DFT results

* platinum dialuminide (space group Fm-3m), fluorite-type structure, under a constant hydrostatic pressure of 8 GPa, in tension along [111], other stresses relaxed, stress and strain counted from the hydrostatic state: r2SCAN distance between the Pt-Al neighbours that the load stretches most (at 0% tensile strain) 2.512 Å, distance between the Pt-Al neighbours that the load stretches most (at 1% tensile strain) 2.523 Å, distance between the Pt-Al neighbours that the load stretches most (at 2.5% tensile strain) 2.540 Å, distance between the Pt-Al neighbours that the load stretches most (at 5% tensile strain) 2.571 Å, distance between the Pt-Al neighbours that the load stretches most (at 7.5% tensile strain) 2.604 Å